DFT results

Formula  System  Method  Remark  Lower bound on the base-10 logarithm of the uptake rate on Ru(0001) relative to SiO2 at 150 °C  Lower bound on the base-10 logarithm of the uptake rate on Ru(0001) relative to SiO2 at 250 °C  Upper end of the range of log10(rate on Ru(0001) / rate on SiO2) for uptake at 150 °C  Upper end of the range of log10(rate on Ru(0001) / rate on SiO2) for uptake at 250 °C
bare Ru(0001) surface relative to amorphous SiO2 with 4.1 OH nm⁻²  initial uptake of (1,3-cyclohexadiene)(p-cymene)ruthenium after the inhibitor (dimethylamino)trimethylsilane (100 Pa; a full layer wherever it stays), precursor at 10 Pa  transition-state theory on rev-vdW-DF2//r2SCAN+rVV10 (no better than guessing on published processes)  this method missed its lab check on sticking probabilities; first steps on ideal surfaces, not a film's selectivity; one patch of a glass that a learned potential made; the limits are for a further step that takes 1 s or no time; the slab has a lower form; this approach missed its lab check on selectivity; uptake on Ru(0001) is rough; uptake on SiO2 is rough  20.4  16.5  23.7  21.7